{"formula": "magnesium titanium nitride MgTiN2", "sg": "R-3m, no. 166", "xc": "r2SCAN meta-GGA", "crystallographic density Dx [g/cm^3]": 4.26, "energy relative to competing phases [meV/atom]": -119, "cohesion energy [eV/atom]": 5.56}
{"formula": "ruthenium osmium sulfide RuOsS4", "sg": "P2_1/c, no. 14", "xc": "r2SCAN+rVV10", "crystallographic density Dx [g/cm^3]": 7.83, "energy relative to competing phases [meV/atom]": -1, "cohesion energy [eV/atom]": 5.20}
{"formula": "gadolinium copper tantalum oxide Gd7Cu16TaO32", "sg": "P1, no. 1", "xc": "r2SCAN+U", "crystallographic density Dx [g/cm^3]": 7.44, "energy relative to competing phases [meV/atom]": 81}
{"formula": "Co-Ni compound CoNi5", "sg": "P-6m2, no. 187", "xc": "r2SCAN meta-GGA", "crystallographic density Dx [g/cm^3]": 9.23, "energy relative to competing phases [meV/atom]": 34, "cohesion energy [eV/atom]": 4.64, "DOS at the Fermi level [per eV per atom]": 1.21}
{"formula": "Zn3Ti2Se3S4", "sg": "P-3", "xc": "r2SCAN meta-GGA", "crystallographic density Dx [g/cm^3]": 3.95, "energy relative to competing phases [meV/atom]": 72, "cohesion energy [eV/atom]": 3.86}
{"formula": "Rb3Ga6Ge7As4", "sg": "F-43m, no. 216", "xc": "r2SCAN+rVV10", "crystallographic density Dx [g/cm^3]": 5.16, "energy relative to competing phases [meV/atom]": 39, "cohesion energy [eV/atom]": 3.33, "DOS at the Fermi level [per eV per atom]": 0.24}
{"formula": "sodium metaphosphate", "sg": "C2/c, no. 15", "xc": "r2SCAN meta-GGA", "crystallographic density Dx [g/cm^3]": 2.58, "energy relative to competing phases [meV/atom]": 32, "cohesion energy [eV/atom]": 4.97, "experimental value": "NaPO3 (phase not stated): density = 2.476 g/cm³ (described as glassy mass)"}
{"formula": "Ni-Pt-Pb compound NiPtPb3", "sg": "Pmma, no. 51", "case": "no spin", "xc": "r2SCAN meta-GGA", "crystallographic density Dx [g/cm^3]": 12.72, "cohesion energy [eV/atom]": 3.80, "DOS at the Fermi level [per eV per atom]": 0.424}
{"formula": "indium gallium nitride InGa3N4", "sg": "Pmc2_1, no. 26", "xc": "r2SCAN meta-GGA", "crystallographic density Dx [g/cm^3]": 6.38, "energy relative to competing phases [meV/atom]": 30, "cohesion energy [eV/atom]": 4.22}
{"formula": "silver antimonate", "sg": "R-3c, no. 167", "xc": "r2SCAN meta-GGA", "crystallographic density Dx [g/cm^3]": 7.75, "energy relative to competing phases [meV/atom]": 87, "cohesion energy [eV/atom]": 3.85}
{"formula": "Ce2Y4Zr3O14Cl2F2", "sg": "P-3m1", "xc": "r2SCAN+rVV10", "crystallographic density Dx [g/cm^3]": 5.54, "cohesion energy [eV/atom]": 7.04}
{"formula": "rubidium copper zirconium sulfide RbCuZrS3", "sg": "Pnma, no. 62", "xc": "r2SCAN meta-GGA", "crystallographic density Dx [g/cm^3]": 3.94, "energy relative to competing phases [meV/atom]": 14, "cohesion energy [eV/atom]": 4.68}
{"formula": "BeB12H12", "sg": "P6_2, no. 171", "xc": "r2SCAN meta-GGA", "crystallographic density Dx [g/cm^3]": 1.16, "cohesion energy [eV/atom]": 4.43}
{"formula": "Sc2Zr2Mn3Fe3Ru2", "sg": "P-6m2, no. 187", "xc": "r2SCAN meta-GGA", "crystallographic density Dx [g/cm^3]": 7.11, "energy relative to competing phases [meV/atom]": 69, "cohesion energy [eV/atom]": 4.92, "DOS at the Fermi level [per eV per atom]": 0.68}
{"formula": "Mg5TeSe2S2", "sg": "I-4m2, no. 119", "xc": "r2SCAN+rVV10", "crystallographic density Dx [g/cm^3]": 3.03, "energy relative to competing phases [meV/atom]": 59, "cohesion energy [eV/atom]": 3.73}
{"formula": "TlHfO(AsO4)", "sg": "Pna21", "xc": "r2SCAN meta-GGA", "crystallographic density Dx [g/cm^3]": 6.76, "energy relative to competing phases [meV/atom]": -17, "cohesion energy [eV/atom]": 5.43}
{"formula": "In2Zr6N3S6", "sg": "R-3", "xc": "r2SCAN meta-GGA", "crystallographic density Dx [g/cm^3]": 4.92, "energy relative to competing phases [meV/atom]": 107, "cohesion energy [eV/atom]": 5.76, "DOS at the Fermi level [per eV per atom]": 0.22}
{"formula": "ScPaHf23Si7O64", "sg": "P1, no. 1", "xc": "r2SCAN meta-GGA", "crystallographic density Dx [g/cm^3]": 9.06, "energy relative to competing phases [meV/atom]": 76, "cohesion energy [eV/atom]": 7.46}
{"formula": "TeSeO5", "sg": "P-1, no. 2", "xc": "r2SCAN+D4", "crystallographic density Dx [g/cm^3]": 4.73, "energy relative to competing phases [meV/atom]": 36}
{"formula": "W2Sb4O13", "sg": "P1", "xc": "r2SCAN+U", "crystallographic density Dx [g/cm^3]": 6.91, "energy relative to competing phases [meV/atom]": 82}
{"formula": "MoNi", "sg": "P21/m", "xc": "r2SCAN meta-GGA", "crystallographic density Dx [g/cm^3]": 9.97, "energy relative to competing phases [meV/atom]": 40, "cohesion energy [eV/atom]": 5.12, "DOS at the Fermi level [per eV per atom]": 0.89}
{"formula": "SrCu2SiS4", "sg": "I-42m, no. 121", "xc": "r2SCAN meta-GGA", "crystallographic density Dx [g/cm^3]": 3.90, "energy relative to competing phases [meV/atom]": 31, "cohesion energy [eV/atom]": 4.29, "experimental value": "SrCu2SiS4 (trigonal): density = 3.825 g/cm³ (from X-ray cell)"}
{"formula": "Mg-Ir-Cu compound Mg2IrCu3", "sg": "P6_3/mmc, no. 194", "xc": "r2SCAN meta-GGA", "crystallographic density Dx [g/cm^3]": 8.25, "cohesion energy [eV/atom]": 3.88, "DOS at the Fermi level [per eV per atom]": 0.36}
{"formula": "Hg2BeF4", "sg": "P2/c", "xc": "r2SCAN meta-GGA", "crystallographic density Dx [g/cm^3]": 7.17, "energy relative to competing phases [meV/atom]": 25, "cohesion energy [eV/atom]": 3.43}